{"formula": "InAs (indium monoarsenide)", "case": "interstitial K (K_i)", "xc": "DD-RSH-CAM", "nearest-neighbour K–In distance, charge state +1 [angstrom]": 2.91}